First-principles data

HSE06 run on Nb₁₄PtSn (Cmmm), neutral Sn(Nb) (site 5 of 6), 32-atom cell finished: near-Fermi-level density of states (DOS, window half-width ≈ 0.4 eV) = 0.728 states/eV per atom
r²SCAN-L run on AlB2-type TiB2 (P6/mmm) finished: near-Fermi-level density of states (DOS, window half-width ≈ 0.4 eV) = 0.142 states/eV per atom